r2SCAN+rVV10 run on AgBa2NbO6 [I4/m] finished: magnetization M = 0.0 Bohr magnetons per atom
r2SCAN+D4 run on Ga2HfTe4 [No. 156] finished: magnetization M = 0.0 Bohr magnetons per atom
r2SCAN+rVV10 run on LaZrPN4 [Cmcm] finished: magnetization M = 0.0 Bohr magnetons per atom
PBE run on K2Mn2O3 [No. 134] finished: magnetization M = 0.0 Bohr magnetons per atom